DFT results

r²SCAN + defect scattering theory run on Al-Re compound Al₆Re [Cmcm] (remark: not checked against measurements; this defect holds the excess only below a site fraction of about 4e-09 at 400 °C; only the initial slope, as a whole at.% may add far less; may not be converged with the cell's size) finished: residual resistivity per at.% of excess Re (dilute limit, with Al vacancy as the compensating defect, at the 8f Al site) = 281 μΩ cm